Simulation summary

crystal  symmetry  case  functional  result
BaCaAg10  P6/mmm  -  PBEsol  net magnetic moment μ 0.00 Bohr magnetons per atom
Be3WMg2C4  P-3m1  (10-11) slab  r²SCAN  surface formation energy 1.49 J m⁻²